Calculated properties

Formula & Functional & Remark & Result \\
\hline
crystalline Re3W/a-ZrO2 interface & r²SCAN & a learned potential made the glass; this method failed its lab check & Φm,eff 4.095 eV \\
Fm-3m HfO2(110) on P2/c NiWO4(120) & r2SCAN+rVV10 with HSE06 band edges & - & VBO (film − the substrate) 0.55 eV; CBO (film − the substrate) 2.09 eV \\
LaPt5/Si(111) & r²SCAN & - & interfacial energy -1.20 J/m^2 \\
ZrNi on H-terminated diamond(110) & r²SCAN & - & interfacial energy 0.83 J/m^2 \\